Computed values

Calculations on MeCpRh(CHD)/H2 thermal ALD of Rh on Rh(211) (doses: 10 Pa for 2 s then 100 Pa for 10 s, with 5 s purges, chd: 1,3-cyclohexadiene) with a mean-field microkinetic model on r²SCAN+rVV10//rev-vdW-DF2 (worse than guessing on published processes) (remark: this model missed its lab check; every site acts as a step edge in the model; the precursor already loosens a ligand as it lands; the model has no sink for the precursor's carbon, so any that stays limits growth; the slab's lower magnetic state isn't used; self-limited growth, with solid C favoured) yield a net GPC (Rh, 100 °C) of 0.30 atoms/nm².